First-principles data

amorphous In-Ga-Zn oxide (In:Ga:Zn = 1:3:2), O atom (bonded to 2 Ga and 1 Zn; 3.26 Å from the defect) at an O vacancy holding one H (charge +1; as H on metal; the missing O was bonded to 2 Ga and 1 Zn; nearest metals Ga at 1.9 Å, Zn at 1.9 Å, Ga at 2.4 Å, Ga at 3.7 Å and Zn at 3.9 Å) by r²SCAN (remark: not checked against measurements; a learned potential made the glass; without the cell's charged background, about 0.2 eV higher per unit of positive charge; with the core hole its sign may differ) => initial-state O 1s binding energy relative to the average for oxygen in the defect-free film -0.08 eV, O 1s BE shift (initial state only, same atom, defective minus pristine) 0.17 eV
amorphous InGaZnO$_{4}$ cooled from the melt at 270 K/ps, O atom (neighbours Zn at 1.95 Å (which has 4 O), Zn at 1.97 Å (4 O), In at 2.21 Å (4 O), In at 2.49 Å (5 O); 3.15 Å from the defect) at an O vacancy (charge +1; the missing O was bonded to 1 In and 2 Zn; nearest metals Zn at 1.7 Å, In at 1.9 Å, Zn at 2.3 Å, In at 3.3 Å and Zn at 3.3 Å) by LAK on r²SCAN geometries (remark: a learned potential made the glass; it may ionize in a larger cell; this form is never the stable one in HSE06) => s contribution to the local spin moment in the PAW sphere 0.009 electrons, n$_{p}$↑ − n$_{p}$↓ within the atomic PAW sphere 0.083 electrons
gaseous GeBr, name: bromogermylidyne radical by ωB97X-D3(BJ) => zero-point vibrational energy (ZPVE) 0.019 eV, harmonic frequency 309 cm^-1
wurtzite Al$_{0.67}$Sc$_{0.33}$N co-doped with Zn (4.17% of cation sites) and Hf (4.17% of cation sites), stress-free, one quasi-random Al28Sc16Hf2Zn2N48 cell by r²SCAN+rVV10 => basal-plane static dielectric constant at fixed strain 9.74, static dielectric constant parallel to c at constant strain, ε$_{∥}$^S 13.86
gas-phase dissociative electron attachment e⁻ + BH(NMe2) → BH⁻ + NMe2 by PBE0-D3(BJ)//ωB97X-D3(BJ) (remark: not checked against measurements) => 0 K thermochemical threshold energy 4.51 eV
clean W(110) surface, Si atom (bonded to 2 H and N, and to 2 W of the surface; one of 2 alike) of intact adsorbed trisilylamine, coverage 0.88 per nm² by PBEsol ΔSCF on r²SCAN+rVV10 geometries (remark: its lab check passed, but had no case like this; partly dissociated, with a bond stretched by over 18%; at best metastable, as a reacted form is lower) => Si 2p3/2 core-level binding energy relative to E$_{F}$ (calibrated against one experimental peak) 100.59 eV
MeSH adsorbed on Ir(111), with a quarter layer of O in fcc hollows (2×2), coverage 0.98 per nm², intact by rev-vdW-DF2 (remark: not checked against measurements) => electronic adsorption energy ΔE$_{ads}$, exothermic negative -1.60 eV
perovskite BaTiO$_{3}$ with 1 Ti replaced by Ge in a supercell of 8 formula units, stress-free, space group R3m, pseudocubic axes a ≤ b ≤ c by PBEsol on r²SCAN+rVV10 geometries (remark: not checked against measurements) => mean Born dynamical charge of barium in the a direction 2.79 e, ⟨Z*$_{bb}$⟩ of Ba 2.79 e, average Born effective charge of Ba along the c axis 2.79 e, mean Born dynamical charge of titanium in the a direction 6.31 e, ⟨Z*$_{bb}$⟩ of Ti 6.31 e, average Born effective charge of Ti along the c axis 6.31 e
reaction Ti(N(CH3)2)2Cl2* → Ti(N(CH3)2)Cl2* + N(CH3)2* on Si-terminated C54-TiSi2(111) by optB88-vdW//rev-vdW-DF2 (remark: this method puts whole depositions too far uphill) => reaction energy E$_{rxn}$, non-interacting separate adsorbates 0.04 eV
a-SiO$_{2}$ (4.1 OH/nm²), reaction [C4H9O3P]H* + MoOCl4 → [C4H9O3P]MoOCl3* + HCl at a full inhibitor layer of butylphosphonic acid (bound by BuPO3H2 + OH* → PC4H10O3* + H2O; 3.4 per nm²), less one molecule per cell,, 1.45 nm² cell, gas at 10 Pa by transition-state theory on HSE06-D3(BJ)//r²SCAN+rVV10 (remark: not checked against measurements; a chelated product may be lower; from a constrained structure, not a true saddle; one patch of a glass that a learned potential made; the products lie above the transition state; the slab has a lower form; with estimated vibrations) => base-10 logarithm of the per-site net rate in s⁻¹ at 250 °C, assuming no competing reactions -4.4, base-10 logarithm of the per-site net rate in s⁻¹ at 400 °C, assuming no competing reactions -2.1, base-10 logarithm of the per-site net rate in s⁻¹ at 550 °C, assuming no competing reactions -1.3
gas-phase ion-pair formation e⁻ + SiCpCl → SiCl⁺ + Cp⁻ + e⁻ by r²SCAN-D4//ωB97X-D3(BJ) (remark: not checked against measurements) => 0 K thermochemical threshold energy 8.86 eV
H-terminated Si(100)-(2×1) (one H per dimer atom), etch step (*Si)2(*SiH)SiF + HF(g) → (*Si)2SiF2 + *SiH2 (HF breaking the Si-Si dimer bond; doped with As; As in place of a subsurface Si, two bonds from the site), 1.18 nm² cell by HSE06-D3(BJ)//r²SCAN+rVV10 (remark: not checked against measurements; a state is metallic, and so sensitive to the k-mesh; for very heavy doping, and the dopant's effect is uncertain by about 0.1 eV; its electronic state is in doubt) => reaction energy from separated reactants to product -1.24 eV